Computed values

We ran r2SCAN on a Ga atom (neighbours O at 1.84, 1.87, 1.91, 1.97 and 2.08 Å; nearest metal Ga at 2.89 Å; 4.48 Å from the defect) at an O vacancy (charge +1; the missing O was bonded to 1 Ga and 2 Zn; nearest metals Ga at 1.9 Å, Zn at 2.3 Å, Zn at 2.5 Å, Ga at 3.3 Å and Ga at 3.5 Å) in amorphous Ga-Zn oxide (Ga:Zn = 5:1) (remark: a learned potential made the glass; this form is never the stable one in HSE06) and found that its s-orbital spin population in the atom's PAW sphere is 0.002 electrons, its p-electron spin moment of the atom within its PAW sphere is 0.002 electrons and its l = 2 spin population in the atom's PAW augmentation sphere is 0.001 electrons.
We ran transition-state theory with Eckart tunneling on PW6B95-D3(BJ)//ωB97X-D3(BJ) on the gas-phase reaction SiCl4 + H2O → SiCl3OH + HCl (remark: the same calculation in ωB97M-V missed its lab check on rates) and found that its log₁₀ of the second-order rate constant (cm³ molecule⁻¹ s⁻¹) in the infinite-pressure limit at 100 °C is -25.4, its log₁₀ of the second-order rate constant (cm³ molecule⁻¹ s⁻¹) in the infinite-pressure limit at 200 °C is -22.7, its log₁₀ of the second-order rate constant (cm³ molecule⁻¹ s⁻¹) in the infinite-pressure limit at 300 °C is -20.9 and its log₁₀ of the second-order rate constant (cm³ molecule⁻¹ s⁻¹) in the infinite-pressure limit at 400 °C is -19.6.
When the gas-phase ligand exchange NbCl5 + AlH3 → NbHCl4 + AlH2Cl is calculated with transition-state theory with Eckart tunneling on PBE0-D3(BJ)//ωB97X-D3(BJ) (remark: not checked against measurements; in ωB97M-V at 300 °C it's limited by collisions, so only an upper bound; overstated, as the saddle lies below the reactants), the log₁₀ of the second-order rate constant (cm³ molecule⁻¹ s⁻¹) in the infinite-pressure limit at 100 °C is -9.4, the log₁₀ of the second-order rate constant (cm³ molecule⁻¹ s⁻¹) in the infinite-pressure limit at 200 °C is -9.3, the log₁₀ of the second-order rate constant (cm³ molecule⁻¹ s⁻¹) in the infinite-pressure limit at 300 °C is -9.3 and the log₁₀ of the second-order rate constant (cm³ molecule⁻¹ s⁻¹) in the infinite-pressure limit at 400 °C is -9.2.
We ran r2SCAN on interstitial molecular O2 in low-density amorphous InGaZnO4 (ρ = 5.53 g/cm³) (at a site beside a void where it rests at charge 0 as a triplet O2 molecule, with O bonded to no metal, and O bonded to no metal) (remark: a learned potential made the glass; not checked against measurements, and a related check on crystals missed; one site in one model; includes a lasting rearrangement of the glass) and found that its defect correlation energy U_eff is -0.30 eV.